crystal & case & theory & result \\
\hline
Pca2₁ HfO$_{2}$ & film constrained in plane to the (101) net of the polar phase, biaxially strained by -2%, in its own energetically favored orientation & r2SCAN+rVV10 & CN_eff(Hf) 6.8; average bond length of Hf 2.117 Å; CN_eff(O) 3.4; average bond length of O 2.116 Å \\
Pca2₁ Hf$_{0.5}$Zr$_{0.5}$O$_{2}$ & +3% biaxial strain relative to the polar phase's (111) plane, lowest-energy orientation for this phase, one Hf$_{16}$Zr$_{16}$O$_{64}$ SQS cell & r2SCAN+rVV10 & CN_eff(Hf) 6.6; average bond length of Hf 2.143 Å; CN_eff(Zr) 6.5; average bond length of Zr 2.153 Å; CN_eff(O) 3.3; average bond length of O 2.149 Å \\